First-principles data

TiPSe3, sheet, on the lattice of TiPS3; LDA (remark: doubtful); N(E$_F$): 0.757 states/eV per atom; spin polarization P close to the Fermi level: 0.32 %; maximum local spin moment: 0.442 Bohr magnetons
NbN (space group Fm-3m); PBEsol+SOC (remark: doubtful); N(E$_F$): 0.484 states/eV per atom; mean magnitude of the group velocity on the Fermi surface: 8.317 10⁵ m/s
HfWS$_3$Se (space group P3m1, #156); LDA; N(E$_F$): 0.236 states/eV per atom
ordered Sn$_{0.5}$Ge$_{0.5}$ (space group P6$_3$mc, #186); PBEsol+D3(BJ); N(E$_F$): 0.016 states/eV per atom
Al2PBi (space group R-3m); revPBE+D3(BJ); N(E$_F$): 0.384 states/eV per atom; mean magnitude of the group velocity on the Fermi surface: 10.48 10⁵ m/s
W (space group Im-3m); GGA-PBEsol; N(E$_F$): 0.422 states/eV per atom; mean magnitude of the group velocity on the Fermi surface: 8.292 10⁵ m/s; Voigt–Reuss–Hill shear modulus: 158.3 GPa; Hill-averaged Young's modulus: 408.5 GPa; elastic constant C$_{11}$: 546.9 GPa; elastic constant C$_{12}$: 214.1 GPa; vs measured: shear modulus 150 GPa, Young's modulus 415 GPa (bcc), C11 501 GPa (bcc), C12 198 GPa (bcc, single crystal, 298 K)
fcc Al; GGA-PBE; N(E$_F$): 0.423 states/eV per atom
Ni2GeSi (space group Pmc21); r²SCAN; N(E$_F$): 0.266 states/eV per atom
Cu$_2$FeSn (space group Amm2, #38), 4 GPa; GGA-PBE; N(E$_F$): 0.590 states/eV per atom; spin polarization P close to the Fermi level: -33.66 %; maximum local spin moment: 2.246 Bohr magnetons
CdGeN2 (space group P3m1), +2% biaxial strain in the (10-10) plane; LDA; N(E$_F$): 0.109 states/eV per atom; E$_{strain}$: 8.257 meV per atom; mean in-plane normal stress in the tension-positive convention: 4.931 GPa
Ta2NbSi6 (space group C222), -1.5% biaxial strain in the (001) plane, other dimensions held; GGA-PBE; N(E$_F$): 0.364 states/eV per atom; E$_{strain}$: 9.559 meV per atom; mean in-plane normal stress in the tension-positive convention: -7.091 GPa
Al$_2$CS (space group R-3m, #166); RPBE; N(E$_F$): 0.030 states/eV per atom
Mn$_6$IrPt (space group P-6m2, #187); LDA; N(E$_F$): 0.722 states/eV per atom
CSi$_9$ (space group R3m, #160); r²SCAN+rVV10; N(E$_F$): 0.029 states/eV per atom
CoAg (space group Cmmm, #65); GGA-PBEsol; N(E$_F$): 1.145 states/eV per atom; mean magnitude of the group velocity on the Fermi surface: 3.105 10⁵ m/s; spin polarization P close to the Fermi level: -74.27 %; maximum local spin moment: 1.734 Bohr magnetons
Cu2SnGeO6 (space group R3), at 4 GPa; GGA-PBEsol; N(E$_F$): 0.541 states/eV per atom; spin polarization P close to the Fermi level: -100 %; maximum local spin moment: 0.653 Bohr magnetons